| Crystal | Space group | System | Theory | Remark | Result | measured |
|---|---|---|---|---|---|---|
| intermetallic CrCo3 | P63/mmc | neutral H interstitial defect (H_i), 24-atom host supercell | PBEsol | doubtful | maximum host-atom displacement 0.080 angstrom | - |
| Zr4InGeN2 | P-6m2 | neutral Ge-on-In antisite, 32-atom cell | r2SCAN | - | density of states within about 0.4 eV of the Fermi energy 0.434 states/eV per atom | - |
| yttrium tantalum niobium silicide (Y2TaNbSi2) | P-4m2 | neutral interstitial Ta (Ta_i), 24-atom host supercell | r2SCAN | - | maximum host-atom displacement 1.893 angstrom | - |
| intermetallic CuGaAl | P4/nmm | neutral vacant Ga site (VGa), 24-atom host supercell | r2SCAN+SOC | - | density of states within about 0.4 eV of the Fermi energy 0.323 states/eV per atom | - |
| gallium aluminum arsenide (Ga3Al2As5) | I-4m2 | Zn incorporated on the Ga sublattice (ZnGa) (site 2 of 2), 1-in-9 replacement | HSE06 | doubtful: it includes the strain energy of another functional's geometry | substitution energy E_sub 1.19 eV | - |
| manganese tungsten oxide (Mn3WO6) | R3 | Fe incorporated on the Mn sublattice (FeMn) (site 2 of 3), 1-in-12 replacement | HSE06 | - | calculated gap between the highest occupied and lowest unoccupied levels 1.892 eV; cell spin magnetic moment 19 μB; maximum local spin moment 4.534 μB | - |
| Ag2GeS3 | Cmc21 | Br incorporated on the S sublattice (BrS) (next to 1 Ge), 1-in-24 replacement | HSE06 | doubtful: it includes the strain energy of another functional's geometry | substitution energy E_sub 0.75 eV | - |
| LiAgScAlSe4 | I-4 | - | HSE06 | - | calculated E_gap 3.10 eV | - |
| intermetallic NbV7W6 | Pm | - | r2SCAN | doubtful: it includes the strain energy of another functional's geometry | mixing energy relative to V4W3 and Nb4W3 in the R-3m structure 14.20 meV atom⁻¹ | - |
| CdHg3Se3Te | R3m | - | Stillinger-Weber (force field) | - | K0 49 GPa | - |
| Ti4BN2 | Cmcm | Se incorporated on the B sublattice (SeB), 1-in-6 replacement | HSE06 | - | density of states within about 0.4 eV of the Fermi energy 0.291 states/eV per atom | - |
| cubic perovskite BaNbO3 | Pm-3m | - | PBEsol+DMFT | - | largest paramagnetic-state d-shell local moment at long times 0.196 μB; largest instantaneous d-electron local moment 1.488 μB; quasiparticle mass enhancement 1.254 | - |
| β′-Mg9Si5 | - | Ga incorporated on the Si sublattice (GaSi) (site 2 of 3), 1-in-10 replacement | AM05 | doubtful: it includes the strain energy of another functional's geometry | substitution energy E_sub 0.14 eV | - |
| SnSi7GeC | Cm | - | mBEEF | doubtful: it includes the strain energy of another functional's geometry | enthalpy of formation 0.21 eV/atom | - |
| intermetallic Mg14NiSn | Amm2 | neutral vacant Mg site (VMg) (site 4 of 7), 32-atom host supercell | HSE06 | - | density of states within about 0.4 eV of the Fermi energy 0.332 states/eV per atom | - |
| intermetallic RhPt4Al5 | P4/m | neutral vacant Al site (VAl) (8-fold site), 30-atom host supercell | PBEsol+DMFT | - | largest paramagnetic-state d-shell local moment at long times 0.087 μB; largest instantaneous d-electron local moment 1.122 μB | - |
| yttrium sesquioxide | C2/m | - | LDA | - | calculated E_gap 4.08 eV | Y2O3 (cubic, Ia-3): band gap 5.6 eV |
| SnGeBi4Te8 | Cm | - | rev-vdW-DF2 | - | volume per atom 33.4 A^3/atom | - |
| calcium yttrium selenide (CaY2Se4) | P2/m | Bi incorporated on the Se sublattice (BiSe) (4-fold site), 1-in-16 replacement | LDA | doubtful | calculated largest energy gap near the Fermi level 0.255 eV | - |
| IrBiSe | P213 | (001) surface, 12.6 Å film | HSE06 | - | calculated E_gap 0.71 eV | - |
| PbCd3Se2Te2 | Pm | neutral Cd vacancy (site 1 of 3), 32-atom cell, from the pure elements | HSE06 | - | ΔEf 2.20 eV | - |
| intermetallic LaAgZn2 | Pnma | (100) face, d_slab = 10.5 Å | HISS | - | density of states within about 0.2 eV of the Fermi energy 0.516 states/eV per atom | - |
| La2Ag3CuAl4 | P-4m2 | - | MVS | - | density of states within about 0.4 eV of the Fermi energy 0.559 states/eV per atom | - |
| lutetium aluminum niobium oxide (Lu2AlNbO7) | Cm | neutral vacant O site (VO) (site 2 of 5), 33-atom host supercell | HSE06 | - | maximum host-atom displacement 0.106 angstrom | - |
| intermetallic MgNiAu6 | P4/mmm | Ag incorporated on the Ni sublattice (AgNi), 1-in-4 replacement | PBEsol | - | substitution energy E_sub -0.54 eV | - |
| zirconium vanadium carbide (Zr3V2C5) | C2/m | - | HISS | - | density of states within about 0.4 eV of the Fermi energy 0.258 states/eV per atom | - |
| ScGeO | P4/nmm | Cl substituting for O, 1 in 8 | OFR2 | - | density of states within about 0.4 eV of the Fermi energy 0.208 states/eV per atom | - |
| yttrium tantalum nitride (YTaN2) | R-3m | (10-10) face, d_slab = 5.6 Å | r2SCAN+SOC | doubtful: it includes the strain energy of another functional's geometry | surface energy 2.11 J/m^2 | - |
| intermetallic Sc6Ag5Cu | Immm | neutral vacant Sc site (VSc) (next to 6 Ag, 2 Cu and 6 Sc), 24-atom host supercell | HSEsol | - | density of states within about 0.4 eV of the Fermi energy 0.625 states/eV per atom | - |
| AgAlGeSe4 | I-4 | neutral vacant Ge site (VGe), 35-atom host supercell | r2SCAN+D3(BJ)-ATM | - | calculated largest energy gap near the Fermi level 1.703 eV; calculated gap between the highest occupied and lowest unoccupied levels 1.703 eV | undoped AgAlGeSe4 (phase not stated): band gap 2.02 eV |
| scandium gallium telluride (Sc5GaTe4) | I4/m | (110) face, d_slab = 12.9 Å | r2SCAN | - | density of states within about 0.2 eV of the Fermi energy 0.528 states/eV per atom | - |
| Ba8Mg | I4/mmm | neutral Ba vacancy (next to 13 Ba and 1 Mg), 27-atom cell, Mg-rich | OFR2 | doubtful: it includes the strain energy of another functional's geometry | ΔEf 0.92 eV | - |